Computed values

MgH₄As₂O₈ (P1̄), phosphorus-for-arsenic substitution (site 1 of 2), 1 in 4
functional: PBE
cell parameter a: 5.525 Å
unit-cell parameter b: 8.321 Å
c: 9.049 Å
average distance from the impurity site to the 4 nearest atoms: 1.553 Å
change in average atomic volume: -2.134 %

In3P2As (Pmm2), Se substituting for P (site 3 of 3), 1 in 8
functional: r2SCAN
cell parameter a: 4.240 Å
unit-cell parameter b: 12.87 Å
c: 5.999 Å
average distance from the impurity site to the 4 nearest atoms: 2.740 Å
change in average atomic volume: 2.458 %

hexagonal gallium(II) sulfide, 2D form, 4 layers
functional: HSE06@PBE
ionization potential: 6.2 eV
experiment: GaS (P63/mmc): ionisation energy 6.5 eV

Au2SiP2 (Cmcm)
functional: PBEsol
density: 8.398 g cm⁻³
mean nearest-neighbour (NN) spacing: 2.284 Å
cell parameter a: 3.103 Å
unit-cell parameter b: 11.15 Å
c: 11.06 Å
mean Si–neighbor distance (9 nearest neighbors): 3.150 Å